According to r2SCAN on HSE06 geometries, Fe_i–Sn_Si in diamond cubic elemental silicon [Fd-3m, no. 227] (charge +1, spin 3/2, about C2v symmetry, nucleus: Sn with 4 Si at 2.53 to 2.61 Å and 1 Fe at 2.76 Å, part of the defect, 2.76 Å from the atom with the most spin) has a net spin on the atom (in its Voronoi cell) of 0.060 electrons.